Computed values

Formula & Space group & Theory & Remark & E$_{mix}$ (ref. TiO$_2$ and GeO$_2$, both I41/amd) [meV/atom] \\
\hline
TiGe$_3$O$_8$ & C222 & LDA+U & doubtful: it includes the strain energy of another functional's geometry & 14.34 \\
TiGeO$_4$ & I$\bar{4}$m2 & RPA@r²SCAN & - & 23.74 \\